Q: What does r2SCAN + spin-orbit coupling give for MoCrNiRu [Pmmm]?
A: The orbital moments (spins along a, Cr) is -0.008 μB and the orbital moments (spins along b, Cr) is -0.001 μB.

Q: What does r²SCAN give for SrPdPt2Ga4 [R-3m]?
A: The field gradient Vzz (Pd) is -0.29 ×10²¹ V/m².

Q: What does r2SCAN + spin-orbit coupling give for Ba5Hf4S13 [I4/mmm] (remark: The undoped crystal's own electrons and holes change the coefficient by 10 μV/K or more up to 10¹⁹ per cm³ at 900 K, and the second set's often at heavier doping and lower temperature too. Those values hang on the gap, and on giving electrons and holes the same relaxation time. r2SCAN usually makes a gap too narrow. HSE06 gives these bands a gap of 1.37 eV)?
A: The undoped Seebeck coefficient (c, 600 K) is 747 μV/K and the undoped Seebeck coefficient (c, 900 K) is 267 μV/K.

Task: estimate the r2SCAN+rVV10 result for Hg2CrTa2Se6 [C2/m].
Answer: field gradient Vzz (Hg) 1.91 ×10²¹ V/m², field gradient's asymmetry (Hg) 0.45, quadrupole coupling size (Hg) 17.9 MHz and highest NQR line (Hg) 9.23 MHz

Q: What does r2SCAN+rVV10 with HSE06 band edges give for R-3m GeSb2Te4(0001) on R3m MoS2(0001) (remark: this method missed its lab check)?
A: The conduction offset (film less substrate) is -0.27 eV.

Task: estimate the HSE06 + spin-orbit coupling result for monoclinic nickel diphosphide.
Answer: undoped Seebeck coefficient (best conducting, 600 K) -731 μV/K, undoped Seebeck coefficient (best conducting, 900 K) -499 μV/K, undoped Seebeck coefficient (second, 600 K) 514 μV/K, undoped Seebeck coefficient (second, 900 K) 338 μV/K, undoped Seebeck coefficient (third, 600 K) -87 μV/K and undoped Seebeck coefficient (third, 900 K) -111 μV/K

Q: What does r2SCAN with HSE06 band edges give for Al on Sn's site in SrSnTeO6 [P312] (in the growth that favours it most) (remark: further charges may be stable)?
A: The formation energy with Fermi level at valence band top (charge 0) is 1.38 eV.

Q: What does r2SCAN + spin-orbit coupling give for MnFePt2 [P4/mmm]?
A: The orbital moments (spins along c, Mn) is 0.028 μB, the orbital moments (spins along c, Fe) is 0.069 μB, the orbital moments (spins along c, Pt) is 0.048 μB, the orbital moments (spins along a, Mn) is 0.024 μB, the orbital moments (spins along a, Fe) is 0.048 μB and the orbital moments (spins along a, Pt) is 0.053 μB.

Task: estimate the r2SCAN + spin-orbit coupling result for ordered ZrTe0.5S1.5 [C2/m] (remark: The undoped crystal's own electrons and holes change the coefficient by 10 μV/K or more up to 10¹⁹ per cm³ at 300 K, up to 10²⁰ at 600 K and up to 10²⁰ at 900 K, and the second set's often at heavier doping and lower temperature too. Those values hang on the gap, and on giving electrons and holes the same relaxation time. r2SCAN usually makes a gap too narrow. HSE06 gives these bands a gap of 0.39 eV).
Answer: undoped Seebeck coefficient (second, 300 K) -1 μV/K

Task: estimate the r2SCAN + spin-orbit coupling result for electrons in AuTe2Cl [Cmcm] (remark: The undoped crystal's own electrons and holes change the coefficient by 10 μV/K or more up to 10²⁰ per cm³ at 300 K, up to 10²¹ at 600 K and up to 10²¹ at 900 K, and the second set's often at heavier doping and lower temperature too. Those values hang on the overlap, and on giving electrons and holes the same relaxation time. r2SCAN can close a real gap. HSE06 gives these bands no gap).
Answer: Seebeck coefficient at 300 K (doping 1e+19 per cm³) -3 μV/K

Task: estimate the r2SCAN+rVV10 result for TlAuS2 [P4/mbm].
Answer: field gradient Vzz (Tl) -1.02 ×10²¹ V/m², field gradient Vzz (Au) 23.6 ×10²¹ V/m², field gradient's asymmetry (Au) 0.39, quadrupole coupling size (Au) 312 MHz and highest NQR line (Au) 160 MHz

Q: What does r²SCAN give for Tm(SO4)(OH) [P21/c] (at 600 K)?
A: The lattice thermal conductivity (b) is 1.0 W/(m K).

Q: What does r²SCAN give for VPd3Cu2 [P4/mmm]?
A: The Neel temperature is 142 K, the mean field temperature is 200 K, the Curie Weiss temperature is -149 K, the magnon bandwidth is 223 meV and the fastest magnon speed is 59 km/s.

Task: estimate the r²SCAN result for Ba4AgAuO [Cmcm].
Answer: field gradient Vzz (Au) 13.6 ×10²¹ V/m², field gradient's asymmetry (Au) 0.98, quadrupole coupling size (Au) 179 MHz and highest NQR line (Au) 103 MHz

Q: What does r2SCAN + spin-orbit coupling give for MgTi2CoIr2Ga2 [P-4m2]?
A: The orbital moments (spins along c, Co) is 0.039 μB and the orbital moments (spins along a, Co) is 0.038 μB.

Q: What does r2SCAN+U give for BaYCr2O8 [C2]?
A: The net moment is 0.08 μB per atom.

Q: What does r²SCAN give for a dilute O dopant on a P site (O_P) in molybdenum monophosphide [P-6m2] (remark: with a chemical potential of -1.42 eV for the replaced atom)?
A: The heat of solution from its element is -0.70 eV.

Q: What does r²SCAN give for a neutral vacancy on the In sublattice (V_In) in delafossite copper indium oxide [R-3m] (indium-rich environment) (remark: ends as Cu on In's site, 4.8 Å from a vacancy of Cu)?
A: The defect formation energy is 4.23 eV.

Task: estimate the r2SCAN + spin-orbit coupling result for holes in orthorhombic LaScO3 [Pnma].
Answer: highest power factor over relaxation time (600 K) 28 ×10¹⁰ W/(m K² s)

Task: estimate the r2SCAN+rVV10 shifted to the HSE06 gap result for Pb2PuCl8 [C2/m].
Answer: theoretical onset above band gap 0.04 eV, onset of direct absorption at 10 per μm 3.53 eV, direct absorption at 589 nm 0.00 per μm and efficiency of an ideal solar cell 0.5 μm thick by direct absorption 13.2 %

In experiments on Zr5Sn3 (P63/mcm), a = 8.46, c = 5.78 Å (D8_8 type, single crystal, X-ray diffraction).
Q: What does MS2 give for Zr5Sn3 [P6_3/mcm]?
A: The lattice constant a is 8.472 Å and the lattice constant c is 5.766 Å.

Q: What does r2SCAN + spin-orbit coupling give for Ti2Mn3Al [P4/mmm]?
A: The orbital moments (spins along a, Ti) is -0.012 μB.

Q: What does HSE06 + spin-orbit coupling give for holes in the valence band of delta-BIBO?
A: The highest power factor over relaxation time (300 K) is 19 ×10¹⁰ W/(m K² s), the highest power factor over relaxation time (600 K) is 35 ×10¹⁰ W/(m K² s) and the highest power factor over relaxation time (900 K) is 43 ×10¹⁰ W/(m K² s).

Task: estimate the r2SCAN+rVV10 with HSE06 band edges result for Cu(111) on LiGaO2(100) (β-NaFeO2 structure).
Answer: electron barrier 1.97 eV